{"compound": "PbSnS2", "space_group": "Amm2", "system": "neutral Pb-on-S antisite (5-fold site), 24-atom cell, from the pure elements", "method": "LDA", "remark": "doubtful: it includes the strain energy of another functional's geometry", "formation energy E_f [eV]": 2.34}
{"compound": "Cu3In2AlO6", "space_group": "No. 12", "system": "neutral In vacancy defect, 36-atom simulation cell, with respect to the elemental phases", "method": "SevenNet-0 (machine-learned potential)", "formation energy E_f [eV]": 4.38}
{"compound": "Cu3Sn", "space_group": "P63/mmc", "system": "neutral Sn vacancy, 24-atom cell, Cu-rich", "method": "r²SCAN", "formation energy E_f [eV]": 1.65}
{"compound": "PbSn4Te5", "space_group": "I4/mmm", "system": "neutral Sn vacancy (site 1 of 2), 30-atom cell, from the pure elements", "method": "r²SCAN", "formation energy E_f [eV]": 1.08}